Simulation summary

With DFT-LDA, we obtain for a substitutional Sn impurity at the Sc site (Sn_Sc) in Ra2ScCuO4 in P4/mmm (1/4 substitution) (remark: doubtful: it includes the strain energy of another functional's geometry) a substitutional energy of 5.94 eV.

Calculations on a substitutional Mg impurity at the Ge site (Mg_Ge) (4-fold site) in titanite-type CaGe2O5 in C2/c (12.5% Mg doping) with r²SCAN yield a calculated largest Eg near the Fermi energy of 2.436 eV and a calculated electronic gap between occupied and empty levels of 0.833 eV.

Calculations on Mg2V2O7 in C2/c with r²SCAN yield an a-axis lattice constant of 7.507 Å, a cell parameter along the b axis of 8.292 Å and a unit cell dimension c of 10.12 Å.

With GGA-PBEsol, we obtain for YMnFeSi2 in I-4m2 a magnetic moment of 0.55 μ_B/atom.

With TM, we obtain for Ti5Hf2C2N5 in C2/m a density of electronic states g(E) within roughly 0.4 eV on either side of the Fermi level of 0.330 states/eV per atom.

With DFT-LDA, we obtain for ordered YNi2Ge1.5Si0.5 in P-4m2 a density of electronic states g(E) within roughly 0.4 eV on either side of the Fermi level of 0.553 states/eV per atom.

With r2SCAN+D3(BJ)-ATM, we obtain for Cs2IrClBr5 in I4mm (remark: doubtful: it includes the strain energy of another functional's geometry) a formation enthalpy of -1.38 eV atom⁻¹.

With HSE, we obtain for the (100) surface plane of ZrSi2-type HfGe2 (7.6 Å thin film) a calculated bandgap energy of 0.00 eV. In the lab, bulk HfGe2 (Cmcm) shows a band gap of 0 eV (a metal, no gap).

With HSE, we obtain for the (100) surface of Ir4Co5 in I4/mmm (7.7 Å film) a calculated bandgap energy of 0.00 eV.

Calculations on the (001) surface of Nb6Mn5Ru in Immm (19.4 Å film) with GGA-PBEsol yield a surface energy of 2.84 J m⁻².

Calculations on the (001) surface plane of Ag8Zn2Ga in C2/m (12.2 Å thin film) with SOGGA (remark: doubtful: it includes the strain energy of another functional's geometry) yield a surface energy of 1.33 J m⁻².

With r²SCAN, we obtain for neutral interstitial Al (Al_i) in BaAl2S4 in P4/nbm (calculated in a cell of 28 atoms) a M_tot per cell of 1 μ_B.

With DD-r2SCANH+SOC, we obtain for ordered Hf0.25Zr0.5Ti0.25O2 in C2/m a calculated largest Eg near the Fermi energy of 4.725 eV and a calculated electronic gap between occupied and empty levels of 4.725 eV.

Calculations on a substitutional Se impurity at the Cl site (Se_Cl) in Rb2LiLuCl6 in Fm-3m (8.33% Se doping) with r²SCAN yield an a-axis lattice constant of 10.31 Å, a mean distance between the dopant and its 2 nearest neighbours of 2.667 Å and a per-atom volume change ΔV/V0 of 1.835 %.

Calculations on Sr substituting for Ca in a sheet of CaHI (25% Sr) with r²SCAN yield an ionization potential of 6.84 eV.

Calculations on Ga4AlIn3As4Sb4 in Cm with r²SCAN yield a formation enthalpy of -0.11 eV atom⁻¹.

Calculations on the (100) surface plane of Sr4PbSe5 in I4/m (19.6 Å thin film) with PBEsol+D3 yield a conduction band minimum below the vacuum level of 2.13 eV.

With r²SCAN, we obtain for Ta2RuPt in I4/mmm a density of electronic states g(E) within roughly 0.2 eV on either side of the Fermi level of 0.636 states/eV per atom and an avg. Fermi velocity vF of 5.907 10⁵ m/s.

With HSE, we obtain for the (100) surface of CsCdAs in P4/nmm (13.8 Å film) a conduction band minimum below the vacuum level of 2.25 eV.

Calculations on a freestanding sheet of HfSn2S3Se3 with HISS yield an ionization potential of 6.94 eV.

Calculations on the (100) surface plane of Ti3Al in Pmmn (9.2 Å thin film) with EAM (force field) yield a surface energy of 1.23 J m⁻².

Calculations on the (10-11) surface plane of Fe2CoNi2 in R-3m (6.4 Å thin film) with r2SCAN+rVV10 yield a density of electronic states g(E) within roughly 0.2 eV on either side of the Fermi level of 0.824 states/eV per atom, a spin polarization around the Fermi energy of -65.19 % and a highest spin magnetic moment among all atomic sites of 3.136 μ_B.

With rVV10, we obtain for a freestanding sheet of ScTaO4 in P2/m (3 layers thick) an ionization potential of 8.09 eV.

With GGA-PBEsol, we obtain for a neutral interstitial C atom (C_i) in MgLaSn in P4/nmm (24-atom host supercell, chemical potentials taken from the elemental phases) an E_f of 1.32 eV.